DFT-PBEsol run on YLuB4C4 (space group P4/m), neutral C interstitial, 40-atom cell finished: density of states within about 0.4 eV of the Fermi level = 0.149 states/eV per atom
revPBE run on FeSe (space group P4/nmm), two-dimensional crystal, 1-layer (remark: doubtful) finished: density of states within about 0.2 eV of the Fermi level = 0.728 states/eV per atom
PBE+D3(BJ) run on Sn3ZnO4 (space group Pmm2) finished: calculated smallest direct gap = 1.778 eV
DFT-PBE run on ordered Sn0.0625Ge0.0625Si0.875 (space group Amm2) finished: volume = 21.5 Å³ per atom
DFT-PBE run on AsBeLi (space group P4/nmm), (100) facet, t_film = 9.4 Å finished: surface energy = 0.59 J/m²
DFT-PBEsol run on As2CaHf (space group R-3m), neutral Va_Hf defect, in-plane biaxial strain of -0.5%, (0001) orientation (pseudocubic {111}), 28-atom simulation cell finished: density of states within about 0.4 eV of the Fermi level = 0.377 states/eV per atom
MACE-MPA-0 (machine-learned potential) run on KYCdN2 (space group P-4m2) finished: bulk modulus = 45 GPa
DFT-PBEsol run on CsH2PO4 (space group P21), Sn substituting for P, 25% Sn finished: net spin moment of the cell = 1 μB, largest spin moment on one atom = 0.140 μB
DFT (LDA) run on BiS6Sb7Se6, two-dimensional crystal (remark: doubtful: it includes the strain energy of another functional's geometry) finished: formation energy = -0.26 eV per atom
DFT-PBE run on N2NbV (space group P-6m2), (11-20) facet, t_film = 8.6 Å finished: mean distance to the nearest neighbour = 2.045 Å, distance between the film's outermost nuclei = 7.173 Å, shortest distance between two atoms = 1.914 Å
DFT-r2SCAN run on InLi2O4Sc (space group I-4m2), Mn_Li defect (site 1 of 2), on 1 of 8 sublattice sites (remark: doubtful: the moment doesn't fit the electron count, so bands are partly filled on this k-mesh) finished: net spin moment of the cell = 5.03 μB, largest spin moment on one atom = 4.170 μB
PET-MAD-S 1.6 (machine-learned potential) run on ordered Ge0.125Si0.875 (space group Pmm2) finished: volume = 20.5 Å³ per atom